Simulation summary

* B2Co5Hf2Mn (space group P4/mbm): DFT-r2SCAN density 10.66 g/cm³, energy above competing phases 0 meV/atom, cohesive energy 5.67 eV/atom, states at Fermi level 0.27 per eV per atom
* Al3Ge3Y (space group P6_3/mmc): DFT-r2SCAN calculated band gap 0.00 eV
* β-mercury tetraborate: Boltzmann equation in r²SCAN share of the lattice thermal conductivity that is tunnelling between modes at 300 K by the Boltzmann equation in r2SCAN 6.23 %, ratio of the best direction's lattice thermal conductivity to the worst's at 300 K by the Boltzmann equation in r2SCAN 2.11, lattice thermal conductivity in its worst direction at 300 K by the Boltzmann equation in r2SCAN 4.44 W/(m K), mean width of the phonons, as a share of their frequency, at 300 K by the Boltzmann equation in r2SCAN 1.16 %, mean lattice thermal conductivity in r2SCAN at 300 K 7.33 W/(m K)
* S3Y4Zn (space group I4/mmm): anisotropic Eliashberg theory in r²SCAN superconducting temperature by anisotropic Eliashberg theory in r2SCAN, with any correction for spin-orbit coupling 0.0 K
* GaPt2Zn (space group P4/mmm): r²SCAN+rVV10 shear modulus 71 GPa, Young's modulus 192 GPa
* CuPd4 (space group I4/m): DFT-r2SCAN root-mean-square Fermi velocity 3.51 10⁵ m/s, plasma frequency along a 4.52 eV, plasma frequency along b 4.52 eV, plasma frequency along c 4.46 eV
* MgNiO4Si (space group Pnma): HSE06, on the structure from r²SCAN+U electronic permittivity 3.11
* AuO6Tb3 (space group P-1): r²SCANh energy of formation -3.01 eV/atom
* CdS3Zn2 (space group Cc): r²SCANh calculated band gap 2.83 eV
* La2O5Sr2 (space group Cmce): r²SCAN+rVV10 shear modulus 49 GPa, Young's modulus 129 GPa
* La2O7Pt2 (space group Fd-3m), temperature: 300: DFT-r2SCAN lattice thermal conductivity along c at 300 K by the Boltzmann equation in r2SCAN 12.40 W/(m K)
* Mn2In2O7 (space group Fd-3m): r²SCAN+rVV10 with independent particles and HSE06's gap, where absorption reaches 1 per μm (remark: by direct transitions alone, 0.99 eV above the indirect gap) photon energy at which absorption reaches 1 per μm 3.66 eV
* Al4LaMg8 (space group I4/mmm), (310) slab: DFT-r2SCAN surface energy 0.90 J/m2
* MgOSc2 (space group P6_3/mmc), (10-13) slab: DFT-r2SCAN work function 3.45 eV
* Al2InKTe4 (space group I422): DFT-HSE06 net moment 0.00 μB/atom
* CdMg2Te3 (space group Cc): DFT-r2SCAN lattice thermal conductivity in its best direction at 300 K by the Boltzmann equation in r2SCAN 5.44 W/(m K)